DFT results

[SOGGA11] SrCa3Ru2Ga2 (Cm) (remark: doubtful: it includes the strain energy of another functional's geometry): energy of mixing from Sr2RuGa and Ca2RuGa in the R3m structure = 0.201 meV/atom